- gas-phase reaction Hf(CH3)2Cp2 + Si(OH)3(Si(OH)3) → Hf(Si(OH)3)(CH3)2Cp + Si(OH)3(cyclo[CHCHCHCHCH]), second reactant: a molecular model of an oxygen vacancy, which is an Si-Si bond; surface modeled: silica: transition-state theory with Eckart tunneling on ωB97M-V//ωB97X-D3(BJ) (remark: not checked against measurements; another of the model's groups binds in the highest saddle, which may lie too low; part of the path wasn't followed, so the barrier may be higher; a far lower saddle may exist) log10 of the per-collision reaction probability at 100 °C in the high-pressure limit -25.9, log10 of the per-collision reaction probability at 200 °C in the high-pressure limit -22.2, log10 of the per-collision reaction probability at 300 °C in the high-pressure limit -19.7, log10 of the per-collision reaction probability at 400 °C in the high-pressure limit -18.0
- homogeneous gas reaction in which Ti(CH$_{3}$)Cl$_{3}$ and SiH$_{2}$I$_{2}$ swap ligands to yield TiCl$_{3}$I and SiH$_{2}$ICH$_{3}$: transition-state theory with Eckart tunneling on ωB97M-V//ωB97X-D3(BJ) (remark: not checked against measurements) log10 of the per-collision reaction probability at 100 °C in the high-pressure limit -24.1, log10 of the per-collision reaction probability at 200 °C in the high-pressure limit -20.5, log10 of the per-collision reaction probability at 300 °C in the high-pressure limit -18.2, log10 of the per-collision reaction probability at 400 °C in the high-pressure limit -16.5
- the gas-phase ligand exchange MoH3Cl2 + SiH4 → MoH4Cl + SiH3Cl: transition-state theory with Eckart tunneling on ωB97M-V//ωB97X-D3(BJ) (remark: not checked against measurements; a lower saddle may exist) log10 of the per-collision reaction probability at 100 °C in the high-pressure limit -13.0, log10 of the per-collision reaction probability at 200 °C in the high-pressure limit -11.1, log10 of the per-collision reaction probability at 300 °C in the high-pressure limit -9.9, log10 of the per-collision reaction probability at 400 °C in the high-pressure limit -9.0
- the gas-phase ligand exchange NbI5 + TiCl4 → NbClI4 + TiCl3I: transition-state theory with Eckart tunneling on ωB97M-V//ωB97X-D3(BJ) (remark: not checked against measurements; overstated, as the saddle lies below the reactants) log10 of the per-collision reaction probability at 100 °C in the high-pressure limit -5.7, log10 of the per-collision reaction probability at 200 °C in the high-pressure limit -5.8, log10 of the per-collision reaction probability at 300 °C in the high-pressure limit -5.9, log10 of the per-collision reaction probability at 400 °C in the high-pressure limit -5.9
- gas-phase ligand exchange InF3 + Si(CH3)3(N(CH3)2) → In(N(CH3)2)F2 + SiF(CH3)3: transition-state theory with Eckart tunneling on ωB97M-V//ωB97X-D3(BJ) (remark: not checked against measurements; overstated, as the saddle lies below the reactants) log10 of the per-collision reaction probability at 100 °C in the high-pressure limit 0.0, log10 of the per-collision reaction probability at 200 °C in the high-pressure limit -0.4, log10 of the per-collision reaction probability at 300 °C in the high-pressure limit -1.3, log10 of the per-collision reaction probability at 400 °C in the high-pressure limit -2.1
- gas-phase reaction of Pt(CH$_{2}$CHCH$_{2}$)$_{2}$ with CH$_{3}$CH$_{2}$I giving the oxidative-addition product Pt(CH$_{2}$CHCH$_{2}$)$_{2}$(C$_{2}$H$_{5}$)I: transition-state theory with Eckart tunneling on ωB97M-V//ωB97X-D3(BJ) (remark: this method missed its lab check on rates; may be far slower at low pressure; backside and radical paths weren't searched) log10 of the per-collision reaction probability at 100 °C in the high-pressure limit -23.3, log10 of the per-collision reaction probability at 200 °C in the high-pressure limit -19.4, log10 of the per-collision reaction probability at 300 °C in the high-pressure limit -16.9, log10 of the per-collision reaction probability at 400 °C in the high-pressure limit -15.1
- the gas-phase protolysis Ta(CH3O)4(NH2) + NH3 → Ta(CH3O)3(NH2)2 + CH3OH: transition-state theory with Eckart tunneling on ωB97M-V//ωB97X-D3(BJ) (remark: this method missed its lab check on rates) log10 of the per-collision reaction probability at 100 °C in the high-pressure limit -8.2, log10 of the per-collision reaction probability at 200 °C in the high-pressure limit -7.5, log10 of the per-collision reaction probability at 300 °C in the high-pressure limit -7.1, log10 of the per-collision reaction probability at 400 °C in the high-pressure limit -6.8
- the gas-phase ligand exchange PtH(CH3)(cod) + SiH4 → PtH2(cod) + SiH3CH3, cod: 1,5-cyclooctadiene: transition-state theory with Eckart tunneling on ωB97M-V//ωB97X-D3(BJ) (remark: not checked against measurements) log10 of the per-collision reaction probability at 100 °C in the high-pressure limit -16.7, log10 of the per-collision reaction probability at 200 °C in the high-pressure limit -14.3, log10 of the per-collision reaction probability at 300 °C in the high-pressure limit -12.7, log10 of the per-collision reaction probability at 400 °C in the high-pressure limit -11.5
- vapor-phase conversion of RuCl4 and N2O to RuOCl4 and N2 via oxygen transfer: transition-state theory with Eckart tunneling on ωB97M-V//ωB97X-D3(BJ) (remark: this method missed its lab check on rates; a ground state's spin is unsure; spin-contaminated; a far lower saddle may exist) log10 of the per-collision reaction probability at 100 °C in the high-pressure limit -28.4, log10 of the per-collision reaction probability at 200 °C in the high-pressure limit -23.1, log10 of the per-collision reaction probability at 300 °C in the high-pressure limit -19.7, log10 of the per-collision reaction probability at 400 °C in the high-pressure limit -17.2
- gas-phase protolysis SiH(N(CH3)2)3 + HBr → SiHBr(N(CH3)2)2 + HN(CH3)2: transition-state theory with Eckart tunneling on ωB97M-V//ωB97X-D3(BJ) (remark: this method missed its lab check on rates; overstated, as the saddle lies below the reactants) log10 of the per-collision reaction probability at 100 °C in the high-pressure limit -2.4, log10 of the per-collision reaction probability at 200 °C in the high-pressure limit -2.9, log10 of the per-collision reaction probability at 300 °C in the high-pressure limit -3.2, log10 of the per-collision reaction probability at 400 °C in the high-pressure limit -3.4
- gas-phase reaction Al(CH3CH(CH3)O)(CH3)2 + SiF(OSiH3)3 → Al(CH3CH(CH3)O)(CH3)F + Si(CH3)(OSiH3)3, second reactant: a molecular model of a fluoride; surface modeled: silica: transition-state theory with Eckart tunneling on ωB97M-V//ωB97X-D3(BJ) (remark: not checked against measurements; a lower saddle may exist) log10 of the per-collision reaction probability at 100 °C in the high-pressure limit -15.5, log10 of the per-collision reaction probability at 200 °C in the high-pressure limit -14.1, log10 of the per-collision reaction probability at 300 °C in the high-pressure limit -13.1, log10 of the per-collision reaction probability at 400 °C in the high-pressure limit -12.4
- reaction Cu(acac) + CH$_{3}$CH$_{2}$I → Cu(C$_{2}$H$_{5}$)(acac)I in the gas phase, acac: acetylacetonate: transition-state theory with Eckart tunneling on ωB97M-V//ωB97X-D3(BJ) (remark: this method missed its lab check on rates; overstated, as the saddle lies below the reactants; may be far slower at low pressure; backside and radical paths weren't searched) log10 of the per-collision reaction probability at 100 °C in the high-pressure limit -2.4, log10 of the per-collision reaction probability at 200 °C in the high-pressure limit -3.0, log10 of the per-collision reaction probability at 300 °C in the high-pressure limit -3.4, log10 of the per-collision reaction probability at 400 °C in the high-pressure limit -3.7
- gas-phase protolysis Ru(CH3)Cp(CO)2 + HCOOH → Ru(HCOO)(CH3)(CO)2 + CpH: transition-state theory with Eckart tunneling on ωB97M-V//ωB97X-D3(BJ) (ωB97X-V for some structures) (remark: this method missed its lab check on rates; part of the path wasn't followed, so the barrier may be higher) log10 of the per-collision reaction probability at 100 °C in the high-pressure limit -26.2, log10 of the per-collision reaction probability at 200 °C in the high-pressure limit -21.9, log10 of the per-collision reaction probability at 300 °C in the high-pressure limit -19.1, log10 of the per-collision reaction probability at 400 °C in the high-pressure limit -17.0
- protolysis of Ta(C5H5)(CO)4 with HCOOH in the gas phase, yielding Ta(HCOO)(CO)$_{4}$ + CpH: transition-state theory with Eckart tunneling on ωB97M-V//ωB97X-D3(BJ) (remark: this method missed its lab check on rates) log10 of the per-collision reaction probability at 100 °C in the high-pressure limit -27.1, log10 of the per-collision reaction probability at 200 °C in the high-pressure limit -22.7, log10 of the per-collision reaction probability at 300 °C in the high-pressure limit -19.8, log10 of the per-collision reaction probability at 400 °C in the high-pressure limit -17.7
- gas-phase abstraction Cu(P(CH3)3)(acac) + H → Cu(CH3C(O)CHC(CH2)O)(P(CH3)3) + H2, acac: acetylacetonate: transition-state theory with Eckart tunneling on ωB97M-V//ωB97X-D3(BJ) (remark: not checked against measurements) log10 of the per-collision reaction probability at 100 °C in the high-pressure limit -5.9, log10 of the per-collision reaction probability at 200 °C in the high-pressure limit -5.2, log10 of the per-collision reaction probability at 300 °C in the high-pressure limit -4.7, log10 of the per-collision reaction probability at 400 °C in the high-pressure limit -4.3
- the gas-phase ligand exchange Ta(N(CH3)2)5 + SiH2Cl2 → Ta(N(CH3)2)4Cl + SiH2ClN(CH3)2: transition-state theory with Eckart tunneling on ωB97M-V//ωB97X-D3(BJ) (remark: not checked against measurements; overstated, as the saddle lies below the reactants) log10 of the per-collision reaction probability at 100 °C in the high-pressure limit -8.1, log10 of the per-collision reaction probability at 200 °C in the high-pressure limit -7.9, log10 of the per-collision reaction probability at 300 °C in the high-pressure limit -7.8, log10 of the per-collision reaction probability at 400 °C in the high-pressure limit -7.7
- homogeneous gas reaction in which GeCl$_{4}$ and Ga(CH$_{3}$)$_{3}$ swap ligands to yield GeCl$_{3}$CH$_{3}$ and Ga(CH$_{3}$)$_{2}$Cl: transition-state theory with Eckart tunneling on ωB97M-V//ωB97X-D3(BJ) (remark: not checked against measurements) log10 of the per-collision reaction probability at 100 °C in the high-pressure limit -16.6, log10 of the per-collision reaction probability at 200 °C in the high-pressure limit -14.3, log10 of the per-collision reaction probability at 300 °C in the high-pressure limit -12.8, log10 of the per-collision reaction probability at 400 °C in the high-pressure limit -11.6
- gas-phase protolysis Ti(CH3)2Cp2 + N2H4 → Ti(NH2NH)(CH3)Cp2 + CH4: transition-state theory with Eckart tunneling on ωB97M-V//ωB97X-D3(BJ) (remark: this method missed its lab check on rates) log10 of the per-collision reaction probability at 100 °C in the high-pressure limit -21.0, log10 of the per-collision reaction probability at 200 °C in the high-pressure limit -18.0, log10 of the per-collision reaction probability at 300 °C in the high-pressure limit -15.9, log10 of the per-collision reaction probability at 400 °C in the high-pressure limit -14.4
- the gas-phase ligand exchange TaH3Cp2 + Al(CH3)3 → TaH2(CH3)Cp2 + AlH(CH3)2: transition-state theory with Eckart tunneling on ωB97M-V//ωB97X-D3(BJ) (remark: not checked against measurements) log10 of the per-collision reaction probability at 100 °C in the high-pressure limit -22.7, log10 of the per-collision reaction probability at 200 °C in the high-pressure limit -19.3, log10 of the per-collision reaction probability at 300 °C in the high-pressure limit -17.0, log10 of the per-collision reaction probability at 400 °C in the high-pressure limit -15.4
- reaction in which gaseous MoCl$_{5}$ and Al(N(CH$_{3}$)$_{2}$)3 swap ligands to produce gaseous Mo(N(CH$_{3}$)$_{2}$)Cl$_{4}$ and Al(N(CH$_{3}$)$_{2}$)2Cl: transition-state theory with Eckart tunneling on ωB97M-V//ωB97X-D3(BJ) (remark: not checked against measurements; in ωB97M-V at 300 °C it's limited by collisions, so only an upper bound; overstated, as the saddle lies below the reactants) log10 of the per-collision reaction probability at 100 °C in the high-pressure limit 0.0, log10 of the per-collision reaction probability at 200 °C in the high-pressure limit 0.0, log10 of the per-collision reaction probability at 300 °C in the high-pressure limit 0.0, log10 of the per-collision reaction probability at 400 °C in the high-pressure limit 0.0
- the gas-phase oxidative addition Ru(cod)(CO)2 + SiH2Cl2 → Ru(SiH2Cl)(cod)Cl(CO)2, cod: 1,5-cyclooctadiene: transition-state theory with Eckart tunneling on ωB97M-V//ωB97X-D3(BJ) (remark: this method missed its lab check on rates; overstated, as the saddle lies below the reactants; may be far slower at low pressure) log10 of the per-collision reaction probability at 100 °C in the high-pressure limit -4.5, log10 of the per-collision reaction probability at 200 °C in the high-pressure limit -5.0, log10 of the per-collision reaction probability at 300 °C in the high-pressure limit -5.4, log10 of the per-collision reaction probability at 400 °C in the high-pressure limit -5.6
- the gas-phase insertion AlCl3 + GeH2 → Al(GeH2Cl)Cl2: transition-state theory with Eckart tunneling on ωB97M-V//ωB97X-D3(BJ) (remark: this method missed its lab check on rates; in ωB97M-V at 300 °C it's limited by collisions, so only an upper bound; overstated, as the saddle lies below the reactants; may be far slower at low pressure) log10 of the per-collision reaction probability at 100 °C in the high-pressure limit 0.0, log10 of the per-collision reaction probability at 200 °C in the high-pressure limit 0.0, log10 of the per-collision reaction probability at 300 °C in the high-pressure limit 0.0, log10 of the per-collision reaction probability at 400 °C in the high-pressure limit 0.0
- the gas-phase ligand exchange Cu(dmap)2 + Zn(C2H5)2 → Cu(C2H5)(dmap) + Zn(C2H5)(dmap), dmap: 1-dimethylamino-2-propoxide: transition-state theory with Eckart tunneling on ωB97M-V//ωB97X-D3(BJ) (remark: not checked against measurements; overstated, as the saddle lies below the reactants) log10 of the per-collision reaction probability at 100 °C in the high-pressure limit -5.6, log10 of the per-collision reaction probability at 200 °C in the high-pressure limit -5.1, log10 of the per-collision reaction probability at 300 °C in the high-pressure limit -5.4, log10 of the per-collision reaction probability at 400 °C in the high-pressure limit -5.6
- gas-phase ligand exchange between Ta(N(CH$_{3}$)$_{2}$)5 and SiH$_{2}$Cl$_{2}$ yielding Ta(N(CH$_{3}$)$_{2}$)4(SiHCl$_{2}$) and HN(CH$_{3}$)$_{2}$: transition-state theory with Eckart tunneling on ωB97M-V//ωB97X-D3(BJ) (remark: not checked against measurements) log10 of the per-collision reaction probability at 100 °C in the high-pressure limit -18.5, log10 of the per-collision reaction probability at 200 °C in the high-pressure limit -16.1, log10 of the per-collision reaction probability at 300 °C in the high-pressure limit -14.5, log10 of the per-collision reaction probability at 400 °C in the high-pressure limit -13.3